Calculated properties

At the hybrid DFT (HSE06) level, ordered Mg0.8Hg0.2Se (space group P3m1) shows a calculated least direct gap of 1.52 eV.
According to hybrid DFT (HSE06), MgB2C2 (space group I4/mcm) has a calculated least direct gap of 2.03 eV, a density of 2.56 g/cm³ and an energy above competing phases of 155 meV/atom.
According to hybrid DFT (HSE06), honeycomb-ordered Na3Ni2SbO6 has a calculated least direct gap of 4.19 eV.
At the hybrid DFT (HSE06) level, ScInTe3 (space group R3m) shows a calculated least direct gap of 1.37 eV and a calculated band gap with spin-orbit coupling of 0.65 eV.